First-principles data

According to PBEsol ΔSCF on r2SCAN+rVV10 geometries, Si(111) with a full monolayer of OH in on-top sites (remark: an idealized termination) has a vacuum-referenced Si 2p3/2 XPS binding energy of the interior component at a depth of roughly 5 Å (calibrated to a single measured peak) of 103.75 eV.